r2SCAN+rVV10 run on KSb2Se4 (P-1) finished: shear elastic modulus = 9 GPa, tensile modulus = 25 GPa
r2SCAN run on Fe2CoIr (Fm-3m) finished: shear elastic modulus = 91 GPa, tensile modulus = 239 GPa
r2SCAN+rVV10 run on Zn2HgAu2 (I4/mmm) finished: shear elastic modulus = 12 GPa, tensile modulus = 36 GPa
r2SCAN run on Cs2LiRh2ZnAs2Se2 (P-4m2) finished: shear elastic modulus = 27 GPa, tensile modulus = 66 GPa